{"compound": "gaseous Hacnac", "system": "name: 4-methylamino-3-penten-2-one", "method": "ωB97M-V//ωB97X-D3(BJ)", "change in the cation's energy on relaxing from the neutral's geometry [eV]": -0.19}
{"compound": "C", "space_group": "Fd-3m", "system": "Sc on C's site, charge -1, no free-carrier scattering", "method": "r²SCAN + T-matrix and Boltzmann transport", "remark": "this method missed its lab check on dopants that give free carriers; may not be converged in the phonon mesh", "lattice thermal conductivity at 300 K (1e17 defects/cm³) [W/(m K)]": 2310, "lattice thermal conductivity at 300 K (1e18 defects/cm³) [W/(m K)]": 2150, "lattice thermal conductivity at 300 K (1e19 defects/cm³) [W/(m K)]": 1440, "lattice thermal conductivity at 300 K (1e20 defects/cm³) [W/(m K)]": 461}
{"compound": "BN", "space_group": "P63mc", "system": "inversion domain boundary of Holt's type on (10-10)", "method": "HSE06 on r²SCAN geometries", "remark": "not checked against measurements", "fault energy [mJ/m²]": 5509}
{"compound": "the reaction Al(C2H5)(Cp)* → Al(C2H5)* + (Cp)* on Al-terminated RuAl(100)", "method": "harmonic transition-state theory on RPBE//rev-vdW-DF2", "remark": "the barrier may be too low, as DFT didn't follow the whole path", "log10 of the forward rate constant in s⁻¹ (200 °C)": 4.4, "log10 of the forward rate constant in s⁻¹ (300 °C)": 6.0, "log10 of the forward rate constant in s⁻¹ (400 °C)": 7.1, "log10 of the backward rate constant in s⁻¹ (300 °C, per site at unit coverages)": 4.9}